DFT results

monoclinic Te4AsP3Se2 [#8] by SCAN+rVV10 -> E_form 0.1 eV per atom
monoclinic Ba2SrWO6 [#12] by r2SCAN+D3(BJ)-ATM (remark: doubtful: it includes the strain energy of another functional's geometry) -> E_form -3.0 eV per atom
Sn4N [Cmmm] by PBEsol -> E_form 0.3 eV per atom
tetragonal Bi2N [#141] by r2SCAN+rVV10 (remark: doubtful: it includes the strain energy of another functional's geometry) -> E_form 0.6 eV per atom
tetragonal Cu3Sc3SiSe8 [#81] by r2SCAN -> E_form -1.0 eV per atom
rhombohedral Ta2PtAg3 [#166] by r2SCAN -> E_form 0.5 eV per atom
K2CdSnBi2 [P3m1] by PET-MAD-S 1.6 (machine-learned potential) -> E_form -0.3 eV per atom
tetragonal Y4LiZn [#123] by MACE-MPA-0 (machine-learned potential) -> E_form -0.1 eV per atom
cubic FrCsAgGaF6 [#216] by r2SCAN+D3(BJ)-ATM -> E_form -2.7 eV per atom
tetragonal SrAuAl3 [#107] by LDA -> E_form -0.6 eV per atom
monoclinic CdZn3TeSe3 [#6] by HSE06 -> E_form -0.8 eV per atom
cubic Y4Se3S [#221] by revTPSS -> E_form -2.0 eV per atom